Computed values

At the DFT (r2SCAN) level, ordered Mg0.75Cd0.25S (space group P-43m) shows a powder SHG coefficient of 3.07 pm/V, a largest second-harmonic generation d coefficient for all-parallel polarisations of 4.19 pm/V, a refractive index (RI) of 2.033 and a Miller coefficient of 0.100 pm/V.